Simulation summary

Q: What does EV93 give for substitutional Nb on the Sb site (site 2 of 2) in trigonal GeSb4Te7 (substitution level 1/16)?
A: The net spin moment of the cell is 1.995 μB and the largest spin moment on one atom is 1.441 μB.

Task: estimate the r2SCAN result for a neutral H interstitial in Rb2Ba3Cu2Sb2S10 (space group C2/m) (38-atom cell).
Answer: net spin moment of the cell 1 μB and largest spin moment on one atom 0.143 μB

Q: What does r2SCAN+D3(BJ)-ATM give for substitutional Hf on the Y site (8-fold site) in orthorhombic Y3TaO7 (space group Cmcm, orthorhombic) (substitution level 1/12)?
A: The net spin moment of the cell is 1 μB and the largest spin moment on one atom is 0.364 μB.

Task: estimate the r2SCAN result for S substituting for O (next to 1 Ta) in Ta2VO6 (space group C2/m) (1 in 24).
Answer: net spin moment of the cell 12 μB and largest spin moment on one atom 2.403 μB

Task: estimate the PBEsol result for a neutral vanadium antisite on the Cu site in sulvanite-type Cu3VSe4 (cell size N_atoms = 32).
Answer: net spin moment of the cell 2.002 μB and largest spin moment on one atom 1.150 μB

Q: What does PBEsol give for a neutral native Ga interstitial in trigonal NaBaGaF6 (space group P312, trigonal) (cell size N_atoms = 27)?
A: The net spin moment of the cell is 1 μB and the largest spin moment on one atom is 0.129 μB.

Task: estimate the HLE17 result for a neutral vacancy on the Ca sublattice in triclinic CaCO3 (space group P-1, triclinic) (cell size N_atoms = 30) (remark: doubtful: the moment doesn't fit the electron count, so bands are partly filled on this k-mesh).
Answer: net spin moment of the cell 1.611 μB and largest spin moment on one atom 0.345 μB

Task: estimate the LDA result for substitutional Sb on the S site in tetragonal Ga2S2Te (space group I4_1md, tetragonal) (substitution level 1/12) (remark: doubtful).
Answer: net spin moment of the cell 0.279 μB and largest spin moment on one atom 0.048 μB

Task: estimate the r2SCAN result for substitutional Sb on the Se site in monoclinic Ag2HgSiS2Se2 (space group C2, monoclinic) (substitution level 1/8) (remark: doubtful).
Answer: net spin moment of the cell 0.333 μB and largest spin moment on one atom 0.080 μB

Q: What does PBEsol+SOC give for substitutional Ga on the Hg site in rhombohedral RbNaHg2Br6 (space group R-3, rhombohedral) (substitution level 1/8)?
A: The net spin moment of the cell is 0.997 μB, the largest spin moment on one atom is 0.352 μB and the largest orbital moment on one atom, in size is 0.004 μB.

Task: estimate the r2SCAN result for substitutional I on the Se site (next to 4 Hg) in trigonal Hg3Zn5S5Se3 (space group P3m1, trigonal) (substitution level 1/9) (remark: doubtful: the moment doesn't fit the electron count, so bands are partly filled on this k-mesh).
Answer: net spin moment of the cell 0.556 μB and largest spin moment on one atom 0.030 μB

Q: What does HSE12 give for a neutral S vacancy (site 3 of 4) in a sheet of Hf2ZrS4Se2 (27-atom cell) (remark: doubtful)?
A: The net spin moment of the cell is 2 μB.

Q: What does PBEsol give for substitutional vanadium on the Hf site in orthorhombic BaHfS3 (space group Cmmm, orthorhombic) (substitution level 1/6)?
A: The net spin moment of the cell is 1 μB and the largest spin moment on one atom is 0.879 μB.

Task: estimate the vdW-DF2 result for substitutional Te on the I site in monoclinic SbSeI (space group P2_1/c, monoclinic) (substitution level 1/12) (remark: doubtful).
Answer: net spin moment of the cell 0.451 μB and largest spin moment on one atom 0.253 μB

Q: What does PBEsol+D3(BJ) give for a neutral vacancy on the Al sublattice (site 5 of 8) in monoclinic Al8PAs3Sb4 (space group Pm, monoclinic) (cell size N_atoms = 32) (remark: doubtful)?
A: The net spin moment of the cell is 1.006 μB.

Task: estimate the PBEsol result for substitutional Nb on the W site in a sheet of WO2F2 (25% Nb-doped) (remark: doubtful: the moment doesn't fit the electron count, so bands are partly filled on this k-mesh).
Answer: net spin moment of the cell 1.125 μB and largest spin moment on one atom 0.391 μB

Q: What does PBEsol+U give for substitutional Pb on the Y site in delafossite YCuO2 (space group R-3m, rhombohedral) (substitution level 1/7)?
A: The net spin moment of the cell is 1 μB and the largest spin moment on one atom is 0.127 μB.

Task: estimate the HSE12s result for a neutral vacancy on the Al sublattice in hexagonal Ti4CrAlN2 (space group P-6m2, hexagonal) (cell size N_atoms = 32).
Answer: net spin moment of the cell 15.45 μB and largest spin moment on one atom 3.581 μB

Q: What does PBEsol give for Sr substituting for Rb in RbCN5O2 (space group P1) (1 in 4) (remark: doubtful: it relaxed to a cell whose proportions differ from the given one's by over 8%)?
A: The net spin moment of the cell is 1 μB and the largest spin moment on one atom is 0.124 μB.

Q: What does LDA give for Bi substituting for Te (next to 3 Sc) in Sc2GeSb2Te7 (space group P-3m1) (1 in 21) (remark: doubtful)?
A: The net spin moment of the cell is 0.000 μB and the largest spin moment on one atom is 0.000 μB.

Q: What does r2SCAN+rVV10 give for substitutional Ge on the As site (site 2 of 6) in trigonal InAl2As3 (space group P3m1, trigonal) (substitution level 1/24) (remark: doubtful: the moment doesn't fit the electron count, so bands are partly filled on this k-mesh)?
A: The net spin moment of the cell is 0.554 μB and the largest spin moment on one atom is 0.052 μB.

Task: estimate the r2SCAN+rVV10 result for Zn substituting for Fe in HfTaFe4 (space group F-43m) (1 in 16) (remark: doubtful).
Answer: net spin moment of the cell 25.96 μB

Q: What does r2SCAN+D3(BJ) give for substitutional Na on the Se site in 2H beta-GaSe (substitution level 1/16) (remark: doubtful: the moment doesn't fit the electron count, so bands are partly filled on this k-mesh)?
A: The net spin moment of the cell is 0.778 μB and the largest spin moment on one atom is 0.076 μB.

Task: estimate the r2SCAN+D3(BJ) result for substitutional N on the S site (site 4 of 6) in trigonal ZrSn4S6Se4 (space group P3m1, trigonal) (substitution level 1/18).
Answer: net spin moment of the cell 1 μB and largest spin moment on one atom 0.778 μB

Task: estimate the vdW-DF-cx result for substitutional Cl on the O site (site 4 of 6) in orthorhombic ZrW2O8 (space group Pmn2_1, orthorhombic) (substitution level 1/32).
Answer: net spin moment of the cell 1 μB and largest spin moment on one atom 0.567 μB

Q: What does r2SCAN+rVV10 give for a neutral Cu interstitial in RuAgBi2O6 (space group R3) (30-atom cell)?
A: The net spin moment of the cell is 8 μB and the largest spin moment on one atom is 1.560 μB.

Q: What does r2SCAN give for substitutional Hf on the Ca site in hexagonal CaFe2Ni3 (space group P6/mmm, hexagonal) (substitution level 1/6) (remark: doubtful)?
A: The net spin moment of the cell is 44.13 μB.

Q: What does r2SCAN+D3(BJ) give for P substituting for S in HfSn3S2Se6 (space group P2/m) (1 in 4)?
A: The net spin moment of the cell is 0.927 μB and the largest spin moment on one atom is 0.435 μB.

Task: estimate the WC result for substitutional Ta on the Ga site in tetragonal Ga2Te5 (space group I4/m, tetragonal) (substitution level 1/8) (remark: doubtful: the moment doesn't fit the electron count, so bands are partly filled on this k-mesh).
Answer: net spin moment of the cell 1.858 μB and largest spin moment on one atom 0.923 μB

Task: estimate the rSCAN result for Cd substituting for B in BN (space group F-43m) (1 in 27).
Answer: net spin moment of the cell 1 μB and largest spin moment on one atom 0.128 μB

Task: estimate the LDA result for substitutional Pt on the Al site (site 1 of 3) in orthorhombic Al4CO4 (space group Cmc2_1, orthorhombic) (substitution level 1/24).
Answer: net spin moment of the cell 1 μB and largest spin moment on one atom 0.343 μB

Q: What does PBEsol give for Bi substituting for Mg in orthorhombic MgGeN2 (space group Pna21) (12.5% Bi)?
A: The net spin moment of the cell is 1 μB and the largest spin moment on one atom is 0.169 μB.